Computed values

transition-state theory on r2SCAN+rVV10 predicts that the reaction [C6H6N]* + HfCp2Cl2 → Cl* + [C6H6N]Hf(C5H5)2Cl* (HfCp2Cl2 = dichlorobis(cyclopentadienyl)hafnium) at a full inhibitor layer of aniline (bound by aniline → C6H6N* + ½ H2; 1.9 per nm²) on clean (0001) surface of ruthenium (A = 1.57 nm², P = 10 Pa) (remark: not checked against measurements; with estimated vibrations) has a log10 of the prefactor of the reaction from the adsorbed state in s⁻¹ (250 °C) of 13.1 and a log10 of the rate constant of the reaction from the adsorbed state in s⁻¹ (250 °C) of 9.8.
transition-state theory on r2SCAN+rVV10 predicts that the reaction Mo(NtBu)2(NMe2)2 → Mo(NtBu)(NMe2)2* + NtBu* (Mo(NtBu)2(NMe2)2 = bis(tert-butylimido)bis(dimethylamido)molybdenum) at a full inhibitor layer of acetylacetone (enol) (bound by Hacac → C5H7O2* + ½ H2; 2.7 per nm²), less one molecule per cell, on clean (110) surface of tungsten (A = 1.48 nm², P = 10 Pa) (remark: not checked against measurements; the inhibitors move aside, over an unknown barrier; with estimated vibrations) has a log10 of the prefactor of the reaction from the adsorbed state in s⁻¹ (250 °C) of 13.0 and a log10 of the rate constant of the reaction from the adsorbed state in s⁻¹ (250 °C) of -2.8.
transition-state theory on r2SCAN+rVV10 predicts that the reaction O-H* + RuCp2 → O-Ru(C5H5)* + CpH (RuCp2 = bis(cyclopentadienyl)ruthenium) at a full inhibitor layer of trimethoxy(propyl)silane (bound by Si(nPr)(OMe)3 + H* → SiC5H13O2* + CH4O; 2.8 per nm²) on non-crystalline SiO<sub>2</sub> with 4.1 surface OH groups per square nanometer (A = 1.45 nm², P = 10 Pa) (remark: not checked against measurements; from a constrained structure, not a true saddle; one patch of a glass that a learned potential made; the slab has a lower form; with estimated vibrations) has a log10 of the prefactor of the reaction from the adsorbed state in s⁻¹ (250 °C) of 11.6 and a log10 of the rate constant of the reaction from the adsorbed state in s⁻¹ (250 °C) of -41.2.
transition-state theory on r2SCAN+rVV10 gives the reaction Hf(NEtMe)4 → Hf(NEtMe)3* + NEtMe* (Hf(NEtMe)4 = tetrakis(ethylmethylamido)hafnium) at a full inhibitor layer of pyridine (bound by pyridine → C5H4N* + ½ H2; 4.7 per nm²), less one molecule per cell, on clean (111) surface of copper (A = 1.48 nm², P = 10 Pa) (remark: not checked against measurements; from a constrained structure, not a true saddle; with estimated vibrations) a log10 of the prefactor of the reaction from the adsorbed state in s⁻¹ (250 °C) of 10.9 and a log10 of the rate constant of the reaction from the adsorbed state in s⁻¹ (250 °C) of -22.4.